DFT results

| compound | system | theory | remark | net Bader charge of the zirconium atom under attack [e] | Bader charge q(O) of the leaving atom [e] | QTAIM charge of the molecule's O atom [e] | q_Bader(transferred H) [e] |
|---|---|---|---|---|---|---|---|
| ZrO2 in the amorphous state | reaction Zr-O + H2O → Zr-OH + H-O of one molecule with one Zr-O bond, at one 1.99 Å bond picked for a low transition state, with the attacked Zr bonded to 6 O, and the leaving O to 2 Zr at an angle of 119° to the bond, with the molecule beside it, before it reacts | r2SCAN+rVV10 | a learned potential made the glass; other bonds change too | 2.63 | -1.25 | -1.36 | 0.66 |